With DFT-r2SCAN, we obtain for the 11 O atoms (those within 4 Å of the defect) at interstitial H (charge -1; as H on metal; nearest metals Zn at 1.7 Å, Zn at 1.8 Å, Ga at 3.3 Å, In at 3.5 Å and In at 3.6 Å) in low-density a-InGaZnO4 (ρ = 5.24 g/cm³) (remark: not checked against measurements; a learned potential made the glass; usually not the lowest form at this charge; includes a lasting rearrangement of the glass; without the cell's charged background, about 0.2 eV higher per unit of positive charge) an average initial-state O 1s core-level binding energy shift relative to the same atoms in the defect-free structure of 0.21 eV.

With PBEsol on HSE06 geometries, we obtain for the model's 53 O atoms bonded to two Si in the amorphous SiO2 in a stack of amorphous InGaZnO4 with an amorphous SiO2 overlayer (remark: atoms' shifts narrowly missed their lab check; one small model of the interface; includes this model's interface dipole) an average initial-state binding-energy shift ΔEB of the O 1s level from its mean in the interior of the amorphous InGaZnO4 of -0.33 eV, a lowest initial-state O 1s BE shift with respect to the average line position inside the a-InGaZnO4 of -0.84 eV and a highest O 1s core-level BE shift excluding final-state effects, referenced to the mean line inside the amorphous InGaZnO4 of 0.41 eV.

With DFT-r2SCAN, we obtain for the 11 O atoms (those within 4 Å of the defect) at an O vacancy (charge 0; the missing O was bonded to 1 In and 3 Ga; nearest metals In at 1.5 Å, Ga at 1.6 Å, Ga at 2.7 Å, Ga at 2.7 Å and Ga at 3.1 Å) in amorphous In-Ga oxide (In:Ga = 1:1) (remark: not checked against measurements; a learned potential made the glass; includes a lasting rearrangement of the glass) an average initial-state O 1s core-level binding energy shift relative to the same atoms in the defect-free structure of 0.03 eV.

Calculations on the 12 O atoms (those within 4 Å of the defect) at an O vacancy (charge 0; the missing O was bonded to 1 In, 1 Ga and 1 Zn; nearest metals Ga at 1.5 Å, Zn at 1.6 Å, In at 2.1 Å, In at 3.2 Å and In at 3.4 Å) in amorphous In-Ga-Zn-O (In:Ga:Zn = 4:2:3) with DFT-r2SCAN (remark: not checked against measurements; a learned potential made the glass) yield an average initial-state O 1s core-level binding energy shift relative to the same atoms in the defect-free structure of 0.03 eV.

With DFT-r2SCAN, we obtain for the 10 non-hydroxyl O atoms (those within 4 Å of the defect) at interstitial H (charge +1; as a hydroxyl; nearest metals In at 2.5 Å, Zn at 2.5 Å, In at 2.7 Å, In at 2.7 Å and Zn at 2.7 Å) in amorphous In-Ga-Zn-O (In:Ga:Zn = 1:1:2) (remark: not checked against measurements; a learned potential made the glass; without the cell's charged background, about 0.2 eV higher per unit of positive charge) an average initial-state O 1s core-level binding energy shift relative to the same atoms in the defect-free structure of 0.15 eV.

With DFT-r2SCAN, we obtain for the 12 non-hydroxyl O atoms (those within 4 Å of the defect) at interstitial H (charge -1; as a hydroxyl; nearest metals Zn at 2.5 Å, Ga at 2.5 Å, Ga at 2.6 Å, Ga at 2.8 Å and Ga at 3.2 Å) in amorphous In-Ga-Zn oxide (In:Ga:Zn = 2:3:1) (remark: not checked against measurements; a learned potential made the glass; metals trap two of the electrons, and in HSE06 such forms are almost never as stable as charge +1; without the cell's charged background, about 0.2 eV higher per unit of positive charge) an average initial-state O 1s core-level binding energy shift relative to the same atoms in the defect-free structure of -0.01 eV.

With DFT-r2SCAN, we obtain for the 11 O atoms (those within 4 Å of the defect) at an O vacancy (charge +2; the missing O was bonded to 2 In and 1 Ga; nearest metals In at 2.2 Å, Ga at 2.3 Å, In at 2.6 Å, In at 3.0 Å and Ga at 3.4 Å) in amorphous In-Ga-Zn oxide (In:Ga:Zn = 3:2:1) (remark: not checked against measurements; a learned potential made the glass; without the cell's charged background, about 0.2 eV higher per unit of positive charge) an average initial-state O 1s core-level binding energy shift relative to the same atoms in the defect-free structure of 0.17 eV.

Calculations on the 12 O atoms (those within 4 Å of the defect) at interstitial H (charge -1; as H on metal; nearest metals Ga at 1.7 Å, Ga at 1.8 Å, In at 2.7 Å, Zn at 3.0 Å and Ga at 3.3 Å) in amorphous In-Ga-Zn-O (In:Ga:Zn = 2:1:2) with DFT-r2SCAN (remark: not checked against measurements; a learned potential made the glass; usually not the lowest form at this charge; without the cell's charged background, about 0.2 eV higher per unit of positive charge) yield an average initial-state O 1s core-level binding energy shift relative to the same atoms in the defect-free structure of -0.15 eV.